Simulation summary

compound	space group	method	result
C9H16N2O6	Cc	r²SCAN+rVV10	number of 2p electrons per carbon atom in filled states 2.6; occupied C 2p band center relative to the valence band maximum -4.52 eV; number of 1s electrons per hydrogen atom in filled states 0.6; occupied H 1s band center relative to the valence band maximum -5.25 eV; number of 2p electrons per oxygen atom in filled states 4.7; occupied O 2p band center relative to the valence band maximum -3.17 eV
rooseveltite (BiAsO₄)	-	r²SCAN	number of 4p electrons per arsenic atom in filled states 1.2; occupied As 4p band center relative to the valence band maximum -4.61 eV; number of 2p electrons per oxygen atom in filled states 5.0; occupied O 2p band center relative to the valence band maximum -2.44 eV
hexagonal MnPtGa	P6̄2m	r²SCAN	number of 3d electrons per manganese atom in filled states 5.5; normalized first moment of the occupied Mn 3d projected density of states about EF -3.06 eV; number of 5d electrons per platinum atom in filled states 9.0; normalized first moment of the occupied Pt 5d projected density of states about EF -3.95 eV; number of 4s electrons per gallium atom in filled states 1.2; normalized first moment of the occupied Ga 4s projected density of states about EF -7.18 eV
alpha-HC(NH₂)₂SnI₃	Amm2	r²SCAN	number of 2p electrons per nitrogen atom in filled states 3.7; occupied N 2p band center relative to the valence band maximum -7.85 eV; number of 1s electrons per hydrogen atom in filled states 0.4; occupied H 1s band center relative to the valence band maximum -9.16 eV; number of 5p electrons per iodine atom in filled states 5.4; occupied I 5p band center relative to the valence band maximum -2.40 eV
tetragonal UPd₂Ge₂	I4/mmm	r²SCAN	number of 4s electrons per germanium atom in filled states 1.3; normalized first moment of the occupied Ge 4s projected density of states about EF -9.18 eV; number of 4p electrons per germanium atom in filled states 2.8; normalized first moment of the occupied Ge 4p projected density of states about EF -3.36 eV
MgRh4CuGa2	P4/mmm	r²SCAN	number of 4d electrons per rhodium atom in filled states 8.5; normalized first moment of the occupied Rh 4d projected density of states about EF -2.30 eV; number of 3d electrons per copper atom in filled states 9.7; normalized first moment of the occupied Cu 3d projected density of states about EF -2.44 eV; number of 4s electrons per gallium atom in filled states 1.2; normalized first moment of the occupied Ga 4s projected density of states about EF -7.11 eV
hexagonal ScMgSn	P6₃/mmc	r²SCAN	number of 3d electrons per scandium atom in filled states 2.0; normalized first moment of the occupied Sc 3d projected density of states about EF -1.74 eV; number of 5s electrons per tin atom in filled states 1.5; normalized first moment of the occupied Sn 5s projected density of states about EF -8.25 eV; number of 5p electrons per tin atom in filled states 3.8; normalized first moment of the occupied Sn 5p projected density of states about EF -3.04 eV
tetragonal Y₂Zn₅Al₃	P4̄m2	r²SCAN	number of 4d electrons per yttrium atom in filled states 2.5; normalized first moment of the occupied Y 4d projected density of states about EF -1.99 eV; number of 3d electrons per zinc atom in filled states 9.9; normalized first moment of the occupied Zn 3d projected density of states about EF -7.55 eV; number of 3p electrons per aluminum atom in filled states 2.7; normalized first moment of the occupied Al 3p projected density of states about EF -3.24 eV
tetragonal Hf₆TiIn	P4/mmm	r²SCAN	number of 5p electrons per indium atom in filled states 2.6; normalized first moment of the occupied In 5p projected density of states about EF -2.61 eV
monoclinic Y₃Ga₃Al	C2/m	r²SCAN	number of 3p electrons per aluminum atom in filled states 2.1; normalized first moment of the occupied Al 3p projected density of states about EF -3.27 eV
orthorhombic LaRhSe₃	Pnma	r²SCAN	number of 5d electrons per lanthanum atom in filled states 1.8; number of 4f electrons per lanthanum atom in filled states 0.2; occupied La 4f band center relative to the valence band maximum -2.21 eV; number of 4d electrons per rhodium atom in filled states 8.0; occupied Rh 4d band center relative to the valence band maximum -2.79 eV; number of 4p electrons per selenium atom in filled states 4.4
orthorhombic Sc₂Cu₅Al₅	Pmmm	r²SCAN	number of 3d electrons per scandium atom in filled states 1.8; normalized first moment of the occupied Sc 3d projected density of states about EF -1.84 eV; number of 3d electrons per copper atom in filled states 9.7; normalized first moment of the occupied Cu 3d projected density of states about EF -3.79 eV; number of 3p electrons per aluminum atom in filled states 2.7; normalized first moment of the occupied Al 3p projected density of states about EF -3.61 eV
orthorhombic LaCo₆Zn₆	Immm	r²SCAN	number of 5d electrons per lanthanum atom in filled states 2.9; normalized first moment of the occupied La 5d projected density of states about EF -2.81 eV; number of 4f electrons per lanthanum atom in filled states 0.2; normalized first moment of the occupied La 4f projected density of states about EF -1.73 eV; number of 3d electrons per cobalt atom in filled states 7.9; normalized first moment of the occupied Co 3d projected density of states about EF -2.41 eV
tetragonal HfCuBi	I4/mmm	r²SCAN+rVV10	number of 6p electrons per bismuth atom in filled states 3.2; normalized first moment of the occupied Bi 6p projected density of states about EF -3.19 eV
La3Ag3Al8	Immm	r²SCAN	number of 5d electrons per lanthanum atom in filled states 2.4; normalized first moment of the occupied La 5d projected density of states about EF -2.36 eV; number of 4f electrons per lanthanum atom in filled states 0.1; normalized first moment of the occupied La 4f projected density of states about EF -1.79 eV; number of 4d electrons per silver atom in filled states 9.7; normalized first moment of the occupied Ag 4d projected density of states about EF -5.48 eV
monoclinic ordered V₂W₂.₅Mo₀.₅	C2/m	r²SCAN	number of 3d electrons per vanadium atom in filled states 3.9; normalized first moment of the occupied V 3d projected density of states about EF -1.52 eV; number of 5d electrons per tungsten atom in filled states 5.0; normalized first moment of the occupied W 5d projected density of states about EF -2.53 eV; number of 4d electrons per molybdenum atom in filled states 5.3; normalized first moment of the occupied Mo 4d projected density of states about EF -2.44 eV